Computed values

With DFT-HSE06, we obtain for the silver magnesium aluminum sulfide AgMg3AlS5 (Cm) an average volume per atom of 17.5 A^3/atom.
With DFT-r2SCAN, we obtain for LiNbVO3 (P63mc) an average volume per atom of 9.8 A^3/atom.
Calculations on BiCdO2Br (Cmcm) with vdW-DF3-opt2 yield an average volume per atom of 19.2 A^3/atom.
With DFT-PBE, we obtain for the lithium gadolinium manganese oxide LiGd2MnO6 (P2_1/c) an average volume per atom of 11.1 A^3/atom.
With DFT-HSE06, we obtain for Nb(BO3)(TeO3) (P2_1) an average volume per atom of 15.1 A^3/atom.
Calculations on CsBaBi (P4/nmm) with DFT-PBE yield an average volume per atom of 56.5 A^3/atom.
With DFT-PBE, we obtain for the barium scandium actinium oxide Ba2Sc4Ac2O11 (Pmmm) an average volume per atom of 14.9 A^3/atom.
With DFT-r2SCAN, we obtain for the lutetium yttrium oxide LuYO3 (Cm) an average volume per atom of 13.3 A^3/atom.